1. Ga2Ca2S5 (space group Pbca): r2SCAN shear modulus 20 GPa, Young's modulus 53 GPa
2. Fe3B2 (space group P4/mbm): r2SCAN shear modulus 159 GPa, Young's modulus 389 GPa
3. SnCu2Tl2S4 (space group Ibam): r2SCAN shear modulus 13 GPa, Young's modulus 34 GPa
4. FeMnCl4 (space group R-3m): r²SCAN+U+rVV10 shear modulus 7 GPa, Young's modulus 20 GPa
5. B1 yttrium monotelluride: r2SCAN shear modulus 25 GPa, Young's modulus 66 GPa
6. GaLaBaO4 (space group P212121): r2SCAN shear modulus 49 GPa, Young's modulus 128 GPa
7. RbAg3In2 (space group Cmcm): r2SCAN shear modulus 17 GPa, Young's modulus 44 GPa
8. BiMg2FeO6 (space group R3): r²SCAN+U shear modulus 79 GPa, Young's modulus 201 GPa
9. Fe8Sr12O27 (space group P-1): r²SCAN+U shear modulus 75 GPa, Young's modulus 190 GPa
10. Mo2GdTlO8 (space group Pbcn): r²SCAN+U shear modulus 15 GPa, Young's modulus 39 GPa
11. BaSeF (space group C2/m): r2SCAN shear modulus 22 GPa, Young's modulus 56 GPa
12. stannite HgCu2GeS4 (space group I-42m): r2SCAN shear modulus 29 GPa, Young's modulus 77 GPa
13. HfNiAl (space group P-62m): r2SCAN shear modulus 79 GPa, Young's modulus 203 GPa
14. Zr5O2 (space group C2/c): r2SCAN shear modulus 79 GPa, Young's modulus 201 GPa
15. KNa2AgO2 (space group Pnnm): r2SCAN shear modulus 20 GPa, Young's modulus 50 GPa
16. wurtz-stannite CdCu2SiS4: r2SCAN shear modulus 31 GPa, Young's modulus 83 GPa
17. NbEuLaSrO6 (space group P-1): r2SCAN shear modulus 55 GPa, Young's modulus 145 GPa
18. SnAg2BaS4 (space group I222): r²SCAN+rVV10 shear modulus 18 GPa, Young's modulus 46 GPa
19. RbMg4As2P (space group P4/mmm): r²SCAN+rVV10 shear modulus 20 GPa, Young's modulus 50 GPa
20. AlY3S6 (space group Cmc21): r²SCAN+rVV10 shear modulus 34 GPa, Young's modulus 87 GPa
21. Ga2Ag2Se3S (space group C2): r2SCAN shear modulus 18 GPa, Young's modulus 48 GPa
22. Cu2SiS3 (space group P21/c): r2SCAN shear modulus 26 GPa, Young's modulus 68 GPa
23. Cu3BaGe2 (space group C2/m): r2SCAN shear modulus 35 GPa, Young's modulus 88 GPa
24. NiZrSi (space group Pnma): r2SCAN shear modulus 108 GPa, Young's modulus 267 GPa
25. PtAl5 (space group I4/mcm): r2SCAN shear modulus 64 GPa, Young's modulus 162 GPa
26. AlSiTe (space group R-3m): r²SCAN+D4 shear modulus 21 GPa, Young's modulus 51 GPa
27. LiHg3 (space group P63/mmc): r2SCAN shear modulus 9 GPa, Young's modulus 23 GPa
28. Zr6AuBi2 (space group P-62m): r2SCAN shear modulus 56 GPa, Young's modulus 144 GPa
29. Ga2Sc2La2O (space group I4/mmm): r2SCAN shear modulus 45 GPa, Young's modulus 109 GPa
30. Cu6Pd12Te (space group R-3): r2SCAN shear modulus 39 GPa, Young's modulus 109 GPa
31. Sn3Ti7H2 (space group Cmmm): PBEsol shear modulus 55 GPa, Young's modulus 144 GPa
32. MoLaO4 (space group C2/c): r²SCAN+rVV10 shear modulus 55 GPa, Young's modulus 146 GPa